Computed values

r²SCAN molecular dynamics predicts that the N knock-on in hexagonal aluminum nitride (AlN) (P6₃mc) (wurtzite, PKA bonded to 4 Al, 192-atom supercell at 0 K, recoil direction [0.11 0.08 -0.19 -1], 10° from the direction to a bonded neighbor, impact parameter 0.3 Å with the Al atom 1.9 Å ahead, single trajectory at a PKA energy of 51.4 eV) has a displacement of the primary knock-on atom from its lattice site at 25.98 fs of 1.80 Å, a displacement of the primary knock-on atom from its lattice site at 38.71 fs of 2.21 Å, a displacement of the primary knock-on atom from its lattice site at 60.47 fs of 2.60 Å, a displacement of the primary knock-on atom from its lattice site at 87.43 fs of 2.76 Å, a displacement of the primary knock-on atom from its lattice site at 129.59 fs of 2.86 Å and a displacement of the primary knock-on atom from its lattice site at 196.27 fs of 2.87 Å.

r²SCAN+rVV10 gives a C atom (bonded to 2 H, N and C; one of 2 alike) of gaseous diethylamine (HNEt2) (free gas-phase molecule) a minimum C–H bond length of 1.09 Å, a largest bonded C–H distance of 1.11 Å, a bond length d(C-N) of 1.45 Å and a C–C bond length of 1.52 Å.

r²SCAN+rVV10//rev-vdW-DF2 predicts that the decomposition of chemisorbed or physisorbed CH₃CCHCCH₃ to surface-bound CH₃CCHCCH₂ and H on Co/Si-terminated CoSi(100) (remark: the same calculation in rev-vdW-DF2 missed its lab check; the slab's lower magnetic state isn't used) has a barrier height from the adsorbed reactant to the transition state of 0.39 eV.

LAK on r²SCAN geometries predicts that a Ga atom (bonded to 4 O; 2.91 Å from the defect) at interstitial H (charge -1; as a hydroxyl; nearest metals In at 2.5 Å, Ga at 2.6 Å, Ga at 2.7 Å, In at 2.8 Å and Ga at 2.9 Å) in amorphous InGaZnO4 (remark: such values missed their lab check; a learned potential made the glass; metals trap two of the electrons, and in HSE06 such forms are almost never as stable as charge +1) has a ⁷¹Ga QCC (C_Q) of 16.8 MHz.

scalar-relativistic r²SCAN gives an isolated Mn⁰–Br⁰ atom pair (Φ = V/V_C, with V_C the bare-nucleus Coulomb repulsion, lowest electronic state found) (remark: not checked against measurements) an interatomic screening function at 0.25 Å separation of 0.181, an interatomic screening function at 0.3 Å separation of 0.143, an interatomic screening function at 0.35 Å separation of 0.114, an interatomic screening function at 0.4 Å separation of 0.0883, an interatomic screening function at 0.45 Å separation of 0.0697 and an interatomic screening function at 0.5 Å separation of 0.0562.

r2SCAN meta-GGA predicts that the point defect Cu_Si in α-quartz silicon dioxide (P3₂21) (ground-state structure at each charge state q) (remark: not checked against measurements) has an Ω_rel for q = -2 with E_F at the valence-band maximum of 12.1 Å^3 and a relaxation volume of the defect with charge -2, electron chemical potential at the CBM of -17.7 Å^3.

r²SCAN on HSE06 geometries predicts that the point defect P_O in sapphire (aluminum oxide) (charge 0, spin 1/2, about C2 symmetry, nucleus: P with 4 Al at 2.12 to 2.24 Å, part of the defect and with the most spin) has a N↑ − N↓ in the atom's Voronoi cell of 0.634 electrons.

harmonic transition-state theory on rev-vdW-DF2 predicts that the reaction Mo((CH3)3CN)2(N(CH3)2)2* + O* → Mo((CH3)3CN)2(CH3NCH2)(N(CH3)2)* + OH* on Mo(110) (remark: this method missed its lab check on barriers) has a 200 °C forward rate constant per site at unit coverages, log10(k/s⁻¹) of -1.1, a 300 °C forward rate constant per site at unit coverages, log10(k/s⁻¹) of 1.3, a 400 °C forward rate constant per site at unit coverages, log10(k/s⁻¹) of 3.0 and a log10 of the backward rate constant in site⁻¹ s⁻¹ at 300 °C and unit coverages of 2.1.

r²SCAN+rVV10 predicts that a parallel bilayer of InSe in AbbA AbbA stacking (at +1% biaxial strain, sites lettered from the bottom, anions in capitals) (remark: not checked against measurements) has a total energy minus that of the AbbA BccB stacking sequence of 90.48 meV per unit cell and a vertical separation between the closest atomic planes of neighboring layers of 3.891 Å.

r²SCAN on r²SCAN+rVV10 geometries predicts that a Hf atom (bonded to 4 Br, and to O of the surface) of intact adsorbed HfBr4 on Si(100)-2×1 surface saturated with H–Si–Si–OH dimers, all oriented the same way within a row (areal coverage of 0.85 per square nanometer) (remark: less sure, as electrons probably drifted into a level that the hole pulls down) has a q_Bader(Hf) with the core hole (hole charge included) of 2.13 e and a gain in QTAIM electron population of the adsorbate due to the core hole (exaggerates the charge transfer) of 0.25.

HISS predicts that the point defect W_Hf in monoclinic hafnia (total magnetic moment 1 μB for q = +1 and 2 μB for q = 0) (remark: such values missed their lab check) has a full width at half maximum of the emission band at 0 K for electron capture at charge +1 of 0.59 eV.

r²SCAN+rVV10 with HSE06 band edges gives Co on B's site in h-BN (P63/mmc) (remark: this method missed its lab check) a maximum stable charge state, q_max of 1 e and a lower end of the stable charge-state range of -2 e.

optB88-vdW//r²SCAN+rVV10 predicts that tetrakis(dimethylamido)hafnium adsorbed on a full inhibitor layer of butanal (bound by butanal + H* → C4H9O*; 3.0 per nm²), less one molecule per cell, on hydroxylated m-ZrO₂(-111) with 4.5 bridging OH/nm² (lateral cell area: 1.33 nm²) (remark: not checked against measurements) has a molecular E_ads, negative for exothermic adsorption of -2.00 eV.

r²SCAN-D4//ωB97X-D3(BJ) gives the gas-phase dissociative ionization e⁻ + Ni(allyl) → Ni + allyl⁺ + 2 e⁻ (remark: not checked against measurements; an electronic state is unsure) a thermochemical threshold E_th(0 K) of 10.36 eV.

r²SCAN on r²SCAN+rVV10 geometries gives the adsorbed product of the step TiCl2* → TiCl* + Cl* (earlier: TiCl4 dissociates at its bond to Cl, then the fragment gives Cl to the face) on pristine Ru(0001) (areal coverage of 0.99 per square nanometer) (remark: the product may have lower forms) a Φ (with adsorbate) of 5.43 eV.

RPBE on rescaled rev-vdW-DF2 geometries predicts that one carbon atom incorporated on the platinum sublattice of PtSi at 4.0 Å below the silicon-terminated (011) face (lattice constants ordered b < a < c, carbon displaced from the site upon relaxation) (remark: the same calculation in rev-vdW-DF2 missed its lab check on pure metals) has a substitutional incorporation energy (C supplied by gaseous CH₄ minus 2 H₂, displaced Pt going to crystalline Pt) of 4.21 eV.